DFT results

When P63/mcm Sc5Si3(0001) on Fd-3m TiW(111) [bcc (111)] is calculated with r²SCAN+rVV10, the work of separation is 4.35 J m⁻², the shortest distance across the interface is 2.52 angstrom and the contact potential difference (CPD) is -0.25 eV. When a vertical Mo₀.₅W₀.₅Se₂/MoSe₂ heterostructure of monolayers is calculated with r²SCAN+rVV10 with HSE06 band edges (remark: this method failed a lab check: barrier for holes), the valence-band edge of MoSe₂ above that of Mo₀.₅W₀.₅Se₂ is -0.192 eV. We ran HSE06 with spin–orbit coupling on the junction between In₀.₆₂₅Al₀.₂₅Ga₀.₁₂₅P and In₀.₃₇₅Al₀.₆₂₅As₀.₅P₀.₅ (substrate: InP(001)) and found that its conduction-band edge of In₀.₃₇₅Al₀.₆₂₅As₀.₅P₀.₅ above that of In₀.₆₂₅Al₀.₂₅Ga₀.₁₂₅P is 0.073 eV, its valence-band edge of In₀.₆₂₅Al₀.₂₅Ga₀.₁₂₅P above that of In₀.₃₇₅Al₀.₆₂₅As₀.₅P₀.₅ is -0.035 eV, its theoretical Eg(In₀.₆₂₅Al₀.₂₅Ga₀.₁₂₅P) is 1.729 eV and its theoretical Eg(In₀.₃₇₅Al₀.₆₂₅As₀.₅P₀.₅) is 1.767 eV. When the junction between In₀.₁₂₅Al₀.₈₇₅N and In₀.₀₆₂₅Ga₀.₉₃₇₅N (substrate: GaN(101̄0)) is calculated with HSE06 with spin–orbit coupling, the conduction-band edge of In₀.₀₆₂₅Ga₀.₉₃₇₅N above that of In₀.₁₂₅Al₀.₈₇₅N is -0.655 eV, the theoretical Eg(In₀.₁₂₅Al₀.₈₇₅N) is 4.139 eV and the theoretical Eg(In₀.₀₆₂₅Ga₀.₉₃₇₅N) is 2.991 eV. We ran r²SCAN with HSE06 band edges on PtPb4 on 4H-SiC(000-1) (remark: this method failed its lab check) and found that its ΦBn is 1.47 eV and its ΦBp is 1.67 eV. We ran a dielectric-dependent hybrid with spin–orbit coupling on BaTiO3/Ba0.5Ca0.5Zr0.75Ti0.25O3 on Ba0.5Ca0.5Zr0.75Ti0.25O3(001) and found that its valence-band edge of BaTiO₃ above that of Ba₀.₅Ca₀.₅Zr₀.₇₅Ti₀.₂₅O₃ is 0.747 eV, its theoretical Eg(BaTiO₃) is 3.095 eV and its theoretical Eg(Ba₀.₅Ca₀.₅Zr₀.₇₅Ti₀.₂₅O₃) is 4.582 eV. When AlSb(110) on top of Ba₃W₂O₉(112̄0) is calculated with r²SCAN+rVV10, the work of separation is 0.22 J m⁻², the shortest distance across the interface is 3.14 angstrom and the interface dipole potential is 0.40 eV. When PdHg(101) on cubic HfO₂(111) is calculated with r²SCAN+rVV10 with HSE06 band edges (remark: this method failed a lab check: a barrier's change between two metals on one substrate), the ΦBn is 1.71 eV and the ΦBp is 3.72 eV.